Computed values

[r2SCAN+U] layered Na2Fe(PO4)F: mean Bader charge (Na) = 0.89 e, mean Bader charge (Fe) = 1.53 e, mean Bader charge (P) = 3.87 e, mean Bader charge (O) = -1.59 e, mean Bader charge (F) = -0.84 e
[DFT-r2SCAN] TaMnCo (Imma, No. 74): mean Bader charge (Ta) = 0.83 e, mean Bader charge (Mn) = -0.13 e, mean Bader charge (Co) = -0.71 e